DFT results

| crystal | case | functional | remark | result |
|---|---|---|---|---|
| SiH$_4$* + I* → SiH$_3$* + HI* on Mo(321) (6.3 I/nm² precoverage) | 1.11 nm² cell | optB88-vdW//rev-vdW-DF2 | not checked against measurements; an adsorbed state may be short-lived; it may split as it lands | reaction energy at infinite separation of the adsorbed species 0.82 eV |
| bare β-Si3N4(0001) | band of the antisymmetric Si-N stretch of N bonded to three Si (mixed with the skeletal bend at Si bonded to four N; the lower in wavenumber of 2 such; one mode per cell) at the reacting site after the step SiMe3(NMe2) → SiMe3* + NMe2*, 1.5 nm² cell | rev-vdW-DF2 | not checked against measurements; the product may have lower forms | out-of-plane IR intensity per cell 66 km/mol |
| one S atom on free-standing graphene with a four-atom hole (one C and its three neighbours) | at the transition state for passing through | r2SCAN+rVV10 | bonds of the sheet break open; within the noise | harmonic frequency of the adsorbate's 3rd highest mode (substrate held fixed) 66 cm-1 |
| amorphous InGaZnO_x (In/Ga/Zn molar ratio 2/1/3) | hydroxyl's O at an O vacancy holding two H (charge +2) | HSE06 ΔSCF on r2SCAN geometries | a learned potential made the glass; some sites include a lasting rearrangement of the glass | O 1s XPS BE shift variability between sites (1 SD, n = 7) 0.40 eV |